We ran HSE06 on r2SCAN geometries on the nearest metal to an H on metal at interstitial H (charge -1) in amorphous In-Zn oxide (In:Zn = 1:3) (remark: such values missed their lab check; a learned potential made the glass; some sites may ionize in a larger cell; some sites aren't minima in HSE06; some sites include a lasting rearrangement of the glass; most sites probably have a lower form) and found that its zinc-67 quadrupolar coupling magnitude C_Q averaged across 26 sites where the atom is zinc is 17.9 MHz, its smallest absolute ⁶⁷Zn quadrupole coupling constant C_Q among 26 sites occupied by Zn is 7.6 MHz, its maximum absolute nuclear quadrupole coupling constant C_Q of zinc-67 among 26 sites where that atom is zinc is 45.3 MHz, its standard deviation (1σ) of the magnitude of the ⁶⁷Zn quadrupolar coupling constant C_Q over 26 Zn sites is 7.7 MHz, its ⁶⁷Zn NQCC magnitude abs(C_Q), averaged over the 20 sites where it is bonded to 3 O and 1 H is 18.5 MHz and its ⁶⁷Zn NQCC magnitude abs(C_Q), averaged over the 5 sites where it is bonded to 4 O and 1 H is 16.1 MHz. When the metal atom (of those within 4 Å) whose 1s level changes most at interstitial H (charge +1) in In-Ga-Zn oxide (amorphous, 1:3:6 metal atomic ratio) is calculated with HSE06 on r2SCAN geometries (remark: such values missed their lab check; a learned potential made the glass; some sites aren't minima in HSE06; some sites include a lasting rearrangement of the glass), the zinc-67 quadrupolar coupling magnitude C_Q averaged across 22 sites where the atom is zinc is 30.6 MHz, the smallest absolute ⁶⁷Zn quadrupole coupling constant C_Q among 22 sites occupied by Zn is 2.8 MHz, the maximum absolute nuclear quadrupole coupling constant C_Q of zinc-67 among 22 sites where that atom is zinc is 55.6 MHz, the standard deviation (1σ) of the magnitude of the ⁶⁷Zn quadrupolar coupling constant C_Q over 22 Zn sites is 14.4 MHz, the site-averaged ⁶⁷Zn quadrupolar coupling magnitude abs(C_Q) over 4 sites bonded to 3 O is 54.5 MHz and the site-averaged ⁶⁷Zn quadrupolar coupling magnitude abs(C_Q) over 15 sites bonded to 4 O is 27.2 MHz.